Calculated properties

According to r2SCAN+rVV10 with HSE06 band edges, the cubic Al(110)/orthorhombic LaOS(110) interface, lattice match 2 (remark: this method failed a lab check: a barrier's change between two metals on one substrate) has an electron barrier of 2.38 eV and a hole barrier of 0.136 eV.
At the r2SCAN+rVV10 level, cubic CsBr(100) on cubic MgSe(100) shows a work of separation of 0.222 J/m², a shortest distance across of 2.73 Å and an interface dipole of -0.0787 eV.
At the r2SCAN+rVV10 level, R-3m BaSiF6(11-20) on Fddd RuAl2(001) shows a work of separation of 0.412 J/m², a shortest distance across of 2.43 Å and an interface dipole of -0.551 eV.
At the r2SCAN+rVV10 with HSE06 band edges level, cubic LiZnN(110) on a cubic GaAs(110) substrate shows a valence offset (film less substrate) of -0.748 eV and a conduction offset (film less substrate) of -0.155 eV.